| Crystal | Symmetry | System | Theory | Calculated bandgap [eV] |
|---|---|---|---|---|
| ordered In₀.₂Ga₀.₈P | I4̄ | - | HISS+SOC | 2.55 |
| YScAl2N4 | R3m | -0.8% biaxial strain in the (10-10) plane | r2SCAN meta-GGA | 0.64 |